Calculated properties

Compound	Space group	Case	Method	Remark	Result
amorphous SiO2 with 4.1 OH per nm²	-	band of the bend of OH bonded to Si (mixed with the Si-O stretch of OH bonded to Si; 3 modes per cell) at the reacting site after the step O-H* + O-HfBr3* → (O)2HfBr2* + HBr (earlier: HfBr4 binds at O-H and loses Br as HBr), 1.5 nm² cell	r2SCAN+rVV10	not checked against measurements; one small patch, and a learned potential made the glass; the product may have lower forms; less sure, as it couples to atoms that were held	infrared intensity per cell for polarization perpendicular to the surface 83 km/mol
cyclo[CCHCHCHCHCH]* → cyclo[CCCHCHCHCH]* + H* on Si/Ti-terminated Ti5Si3(0001)	-	-	r2SCAN+rVV10//rev-vdW-DF2	not checked against measurements; run without spin, with rev-vdW-DF2's change with spin added; the program warned about an electronic state	reaction energy for separately adsorbed reactants and products -1.60 eV
otherwise clean AlN(11-20)	-	reaction H2O(g) + H* → OH* + H2(g) (exchange with a surface group; the molecule's H atom bonds to the surface group's H atom, and the rest of the molecule stays on the surface) at a surface Al atom, 1.07 nm² cell	r2SCAN+rVV10	not checked against measurements; a lower path may exist; the saddle may be that of another motion	activation energy from the adsorbed state 1.40 eV; transition-state energy relative to the separated reactants -0.75 eV; ΔE‡_rev (adsorbed products → TS) 0.20 eV; overall barrier for reaction and desorption, taken as the largest uphill energy difference from any earlier to any later state 1.48 eV
vacancy-compensated Ba-doped Pca2₁ ZrO2, Ba on 6.25% of cation sites and vacancies on 3.12% of O sites	-	(001) thin film, in-plane biaxial strain -2%, one Zr30Ba2O62 quasirandom supercell, homogeneous ferroelectric switching along the Pbcm path in which O²⁻ penetrates the cation planes	r2SCAN+rVV10	-	volume per cation at the transition state 33.56 Å³; computed E_gap (at the transition state) 3.8 eV
atom of hydrogen bound to the silicon-terminated (10-12) face of NbSi2 already covered with 5.9 nitrogen atoms per square nanometer	-	surface cell area 1.53 nm²	RPBE//rev-vdW-DF2	the same calculation in rev-vdW-DF2 missed its lab check on clean surfaces; the surface itself rearranges; the layer has a lower arrangement that the search missed	formation energy referenced to gas-phase H2 -0.32 eV; change in adsorbate binding energy from the clean surface (positive = weakened, negative = strengthened) 0.00 eV
hydroxylated α-Al2O3(0001) surface bearing 15.3 bridging OH per nm²	-	reaction O-H* + SiMeCl3 → O-SiMeCl2* + HCl (first ligand exchange), 1.37 nm² supercell	r2SCAN+rVV10	this method missed its lab check on barriers	activation energy from the adsorbed state 1.05 eV; transition-state energy relative to the separated reactants 0.53 eV; overall barrier for reaction and desorption, taken as the largest uphill energy difference from any earlier to any later state 1.05 eV
Mo/o-HfO2/Mo stack in short circuit ((001)-oriented Pca2_1 film, (110)-oriented metal)	-	8 cation planes thick, bcc Mo strained to fit the film, abrupt single-domain model, polarization counted from cubic fluorite, with 1 O removed for each outermost cation at its top interface, polarized away from the top interface	PBEsol on r2SCAN+rVV10 geometries	not checked against measurements	electric field across the film thickness (negative when opposing the polarisation) 4.0 MV/cm
hydroxylated wurtzite ZnO(0001), with 5.6 bridging OH per nm²	-	ordered monolayer of the aminosilane C14H16F17NSi (O-H* + R-SiMe2(NMe2) → O-SiMe2R* + HNMe2, R = 1H,1H,2H,2H-perfluorodecyl), Γ = 2.22 molecules nm⁻², 2/cell	rev-vdW-DF2	this kind of calculation missed its lab check; the polar slab has an unscreened field; such changes were mostly too negative	change in work function after coating, taken as the vacuum-level step with band bending neglected 1.30 eV
a single Mg adatom at a B step (with a triangular microfacet) of Au(111)	-	-	RPBE	the same calculation in r2SCAN+rVV10 missed its lab check on barriers	upper-terrace surface diffusion activation energy, hop mechanism 0.099 eV; ledge diffusion barrier, hopping at the foot of the step 0.165 eV; energy barrier for an adatom at the upper step edge to hop down to the lower terrace 0.258 eV; saddle-point energy for hopping down the step relative to the terrace-diffusion saddle point 0.196 eV; E_a for step descent by exchange (initial state at the upper step edge) 0.017 eV; Ehrlich–Schwoebel barrier for exchange (step-descent saddle energy minus terrace saddle energy) -0.046 eV
amorphous In-Ga oxide (In:Ga = 1:2)	-	O atom (bonded to 2 In and 1 Ga; 2.00 Å from the defect) at an O vacancy (charge 0; the missing O was bonded to 2 In and 1 Ga; nearest metals Ga at 1.4 Å, In at 2.1 Å, In at 2.5 Å, Ga at 2.9 Å and Ga at 3.3 Å)	DFT (r2SCAN)	not checked against measurements; a learned potential made the glass; with the core hole its sign may differ	initial-state ΔBE(O 1s) vs. the O mean in the defect-free film -0.32 eV; initial-state O 1s core-level shift (CLS) from the same atom's binding energy in the pristine structure 0.41 eV
clean cubic TaN(100) in a distorted geometry	-	intact adsorbed Si(OEt)4, coverage 0.65 × 10¹⁴ cm⁻²	r2SCAN on r2SCAN+rVV10 geometries	the thin slab distorts; the surface is metastable, as it has a lower form	adsorbate-modified work function 2.43 eV
diamond cubic elemental silicon	Fd-3m	Au–Sb defect pair (Au_Si–Sb_Si), charge -1, spin 1/2, about Cs symmetry, nucleus: Si with 4 Si at 2.36 to 2.37 Å, 3.8 Å from the atom with the most spin, mean of 2 alike	DD-PBE0 on HSE06 geometries	-	∫(ρ↑ − ρ↓) dV over the atom's Voronoi cell 0.042 electrons
interstitial H atom just below the stepped (211) surface of iridium	-	1.4 × 10¹⁴ H atoms/cm², most stable position in the 2.15–4.3 Å depth range	BEEF-vdW on rescaled rev-vdW-DF2 geometries	-	dissolution energy of hydrogen (reference: 0.5 H2 gas, negative means exothermic) 1.17 eV
a single Pt adatom on Rh(111) under 3% of biaxial compression	-	-	r2SCAN+rVV10	this method missed its lab check on metal adatoms; the slab's magnetism may be an artefact	E_b of the adatom relative to the free atom (negative = bound) -4.947 eV
Cl-for-Si substitutional defect at the coincidence heterointerface between C54 TiSi2(001) and N-terminated wurtzite AlN(000-1)	-	lowest-energy configuration, one solute atom per 0.79 nm² of interface, 4:9 surface-cell coincidence, in-plane rotation of 0.1°, in-plane strains of 2.5% and 1.9% in AlN, a the shortest and c the longest lattice vector	DFT (r2SCAN)	an idealized interface, with no sites tried inside the AlN	shortest Cl–Ti interatomic distance involving the solute 2.39 Å; shortest Cl–N interatomic distance involving the solute 2.77 Å; shortest Cl–Si interatomic distance involving the solute 2.87 Å; shortest Cl–Al interatomic distance involving the solute 3.01 Å; Bader charge of the Cl solute -0.77 e; volume of the Voronoi polyhedron around the Cl solute 20.0 Å³
zinc blende ZnO co-doped with 8.33% Na and 8.33% Ga on the cation sites	-	relaxed lattice parameters and positions (zero stress), one Zn40Na4Ga4O48 SQS, no configurational averaging	DFT-LDA	not checked against measurements	a-axis lattice constant 4.517 Å